DFT results

| crystal | space group | system | theory | remark | result |
|---|---|---|---|---|---|
| 4H-silicon carbide | - | magnesium–magnesium defect pair (Mg_Si–Mg_Si), 4H polytype, charge 0, spin 2, on the hexagonal site of Si and the quasi-cubic site of Si, about C1 symmetry, nucleus: C with 3 Si at 1.84 to 1.86 Å and 1 Mg at 2.15 Å, 3.47 Å from the atom with the most spin, mean of 3 alike | r²SCAN on HSE06 geometries | a state with opposed spins is lower; the ground state is unsure; in a test radical the isotropic part was over 25% off the all-electron value | ¹³C Fermi contact term a 17.1 MHz; dipolar ¹³C hyperfine coupling constant T (A∥ = a_iso + 2T) 11.0 MHz |
| carbon (C) | Fd-3m | silver at a substitutional site, charge -1, spin 1, about C3v symmetry, nucleus: C with 4 C at 1.47 to 1.56 Å, 2.64 Å from the atom with the most spin, mean of 3 alike | HSE | - | ¹³C Fermi contact term a -8.83 MHz; dipolar ¹³C hyperfine coupling constant T (A∥ = a_iso + 2T) 0.39 MHz; net spin within the atom's Voronoi cell -0.007 electrons; net s-electron spin within the atom's projector augmented-wave sphere -0.003 electrons; N_p↑ − N_p↓ in the atom's PAW sphere -0.011 electrons |